Simulation summary

Within HSEsol, the neutral Cr_Ag defect in TaCr3Ag2S8 (R-3m) (28-atom supercell) is found to have a theoretical energy gap between occupied and unoccupied states of 0.167 eV, a M_tot per cell of 23 μB and a maximum local spin moment of 3.743 μB. Within PET-MAD-S 1.6+D3(BJ) (machine-learned potential), Zn2HgMgSe4 (I-4) is found to have a stiffness matrix element C44 of 30.52 GPa, a highest phonon frequency at q = 0 for the cell used in the calculation of 292.2 cm⁻¹, a Poisson's ratio (Voigt–Reuss–Hill average) of 0.329, an aggregate compressional wave velocity VP of 3.865 km s⁻¹, a transverse wave speed cT in a polycrystalline solid of 1.953 km s⁻¹ and a Debye temperature from elastic constants of 223.6 K. TaHf2Te6 (C2/m) was studied in HISS, where its theoretical energy band gap equals 0.0 eV. Within HSE06 hybrid DFT, the Au_Mg defect in Al4YMg (P-3m1) (substitution level 1/6) (remark: doubtful: it includes the strain energy of another functional's geometry) is found to have a substitution energy of -0.2 eV. Hf substituting for Cu in MgCu2SiS4 (Pmn21) (1 in 8) was studied in HSE06 hybrid DFT, where its ⟨dNN⟩ (dopant site, 4-fold coordination) equals 2.479 angstrom and its volume change per atom equals 0.996 %. Within DFT (PBEsol), the K_Sr defect in antiferrodistortive STO (substitution level 1/8) is found to have a substitution energy of 4.4 eV. Sn2ZnPdSr (100) (P4/nmm) (4.5 Å thick film) was studied in r2SCAN meta-GGA, where its average nearest-neighbor distance ⟨dNN⟩ equals 2.787 angstrom, its film thickness measured between the outermost atomic centers equals 2.663 angstrom and its shortest interatomic distance equals 2.659 angstrom. Within DFT (PBEsol), the neutral v_Y defect (13-fold site) in GaRu4Y5 (P4/mmm) (40-atom supercell) is found to have a DOS within ~0.4 eV of EF of 0.754 states/eV per atom. A (010)-oriented film of Zn3Au2Y3 (~10 Å thick, indexed on the ordered crystal's axes) was studied in DFT (PBEsol), where its a-axis length equals 4.419 angstrom, its lattice parameter b equals 14.44 angstrom, its average nearest-neighbor distance ⟨dNN⟩ equals 2.722 angstrom and its separation of the outermost nuclei along the surface normal equals 8.134 angstrom. Within HSE06 hybrid DFT, Zn2Cd3Se3TeS (Cm) is found to have a formation enthalpy of -0.7 eV/atom. Within HSE06 hybrid DFT, Hg5SeTe4 (100) (I-4) (10.2 Å thick film) is found to have an electron affinity χ of 3.8 eV. Within r2SCAN+rVV10+SOC, a neutral Te interstitial in Pb6S2SeTe3 (C2) (36-atom cell, from the pure elements) (remark: doubtful: it includes the strain energy of another functional's geometry) is found to have a formation energy E_f of 1.7 eV. Within DFT (PBEsol), AgPd5Ca6 (010) (Cmmm) (14.9 Å thick film) is found to have a theoretical energy band gap of 0.0 eV. The Ti_Nb defect (next to 2 Au and 12 Nb) in Au2Nb3 (I4/mmm) (substitution level 1/15) was studied in r2SCAN meta-GGA, where its a-axis length equals 3.397 angstrom, its c equals 15.29 angstrom, its ⟨dNN⟩ (dopant site, 14-fold coordination) equals 3.030 angstrom and its volume change per atom equals -0.277 %. RuNb2Te4 (110) (C2/m) (3.5 Å thick film) was studied in r2SCAN meta-GGA, where its surface energy equals 0.8 J/m^2. W6Co3NiAl6 (P-6) was studied in DFT (PBEsol), where its volume per atom equals 14 Å³ per atom. Within M06-SX, 1T'-TaTe2 (C2/m) is found to have a DOS within ~0.4 eV of EF of 0.253 states/eV per atom. ZnCuPtTa (110) (F-43m) (13.0 Å thick film) was studied in AM05, where its DOS within ~0.2 eV of EF equals 0.585 states/eV per atom. Within PET-OMAD-S (machine-learned potential), InAlSc2N4 (Pm) is found to have a volume per atom of 13 Å³ per atom. Within r2SCAN meta-GGA, Mg9AgIn2 (P4/mmm) is found to have an a-axis length of 4.400 angstrom and a c of 13.26 angstrom. Within HSE12s, the Mo_Hf defect (site 2 of 3) in Ti3Hf3C2N4 (P3m1) (substitution level 1/12) is found to have a DOS within ~0.4 eV of EF of 0.238 states/eV per atom. Hf2Te3SCl4 (Cm) was studied in r2SCAN+D3(BJ), where its CBM effective mass equals 0.41 m₀. Within OFR2, θ-Ga2Cu is found to have a DOS within ~0.4 eV of EF of 0.260 states/eV per atom. The Sn_Ge defect in Au2BaGeTe4 (I222) (substitution level 1/4) was studied in r2SCAN meta-GGA, where its substitution energy equals -0.3 eV. Within r2SCAN meta-GGA, the neutral v_Mo defect in Mo6BaTe8 (R-3) (30-atom supercell) (remark: doubtful: the average over energy may be far from the value at the Fermi level itself, and can even change the other way) is found to have a DOS within ~0.4 eV of EF of 0.358 states/eV per atom. Within DFT (PBEsol), the neutral Sb_Ga defect (site 2 of 6) in Ga6InAs4Sb3 (P1) (28-atom supercell) (remark: doubtful) is found to have a M_tot per cell of 0.217 μB and a maximum local spin moment of 0.031 μB. Within PBEsol+DMFT, Co2TmB2C (100) (I4/mmm) (3.5 Å thick film) (remark: 4f levels left out) is found to have a theoretical energy band gap of 0.0 eV. Within DFT (PBEsol), the Cu_Cd defect in Zn3CdSe4 (Cm) (substitution level 1/4) (remark: doubtful) is found to have a M_tot per cell of 0.468 μB and a maximum local spin moment of 0.134 μB. The neutral v_Ag defect in AgRb5Sb2 (R-3m) (32-atom supercell) was studied in DFT (PBEsol), where its theoretical widest DOS gap near the Fermi level EF equals 0.407 eV and its theoretical energy gap between occupied and unoccupied states equals 0.025 eV. The Bi_Ge defect in pyrite-type GeN2 (substitution level 1/8) was studied in r2SCAN meta-GGA, where its a-axis length equals 4.800 angstrom, its ⟨dNN⟩ (dopant site, 6-fold coordination) equals 2.268 angstrom and its volume change per atom equals 7.692 %. Within rev-vdW-DF2, a neutral Te vacancy (site 2 of 2) in BaPdTe (P-6m2) (36-atom cell, from the pure elements) (remark: doubtful: it includes the strain energy of another functional's geometry) is found to have a formation energy E_f of 3.8 eV. Within HSE06 hybrid DFT, Si5C (P-4m2) is found to have a DOS within ~0.4 eV of EF of 0.019 states/eV per atom.